Q: What does PET-OMat-S (machine-learned potential) give for the (11-20) surface of ordered Sn₀.₅Ge₀.₅ (P6₃/mmc) (9.7-Å-thick slab)?
A: The surface energy γ is 0.44 J m-2.

Task: estimate the DFT-PBEsol result for the (001) surface of RuCoAl (Cmcm) (8.5-Å-thick slab).
Answer: surface energy γ 2.08 J m-2

Q: What does PET-OMAD-S (machine-learned potential) give for the (001) surface of TiGeSi (C2/c) (10.8-Å-thick slab)?
A: The surface energy γ is 1.80 J m-2.

Q: What does SevenNet-l3i5 (machine-learned potential) give for the (100) surface of ZrGe2SiO8 (Cmmm) (9.3 Å film)?
A: The surface energy γ is 0.82 J m-2.

Task: estimate the PBE+D3(BJ) result for the (010) surface of Ba₂LaSbO₆ (C2/m) (9.1-Å-thick slab).
Answer: surface energy γ 1.52 J m-2

Task: estimate the DFT-PBEsol result for the (11-20) surface of CdHgSSe (P3m1) (8.6-Å-thick slab) (remark: doubtful: it includes the strain energy of another functional's geometry).
Answer: surface energy γ 0.24 J m-2

Task: estimate the PW91 result for the (11-20) surface of wurtzite AlAs (12.0-Å-thick slab) (remark: doubtful: it includes the strain energy of another functional's geometry).
Answer: surface energy γ 0.65 J m-2

Task: estimate the DFT-PBE result for the (110) surface of TiTaRu₂ (P4/mmm) (8.7-Å-thick slab) (remark: doubtful: it includes the strain energy of another functional's geometry).
Answer: surface energy γ 2.22 J m-2

Q: What does DFT-PBEsol give for the (100) surface of RuPd₂NiGe₂ (P4/nmm) (7.3-Å-thick slab)?
A: The surface energy γ is 1.60 J m-2.

Q: What does vdW-DF give for the (11-20) surface of Al₂NP (R3m) (8.7-Å-thick slab) (remark: doubtful: it includes the strain energy of another functional's geometry)?
A: The surface energy γ is 0.56 J m-2.

Q: What does PET-OMat-S (machine-learned potential) give for the (001) surface of W₂MoSi₆ (C222) (19.8-Å-thick slab)?
A: The surface energy γ is 1.63 J m-2.

Task: estimate the r2SCAN+rVV10 result for the (0001) surface of WMo₂ (P-3m1) (13.6-Å-thick slab) (remark: doubtful: it includes the strain energy of another functional's geometry).
Answer: surface energy γ 3.69 J m-2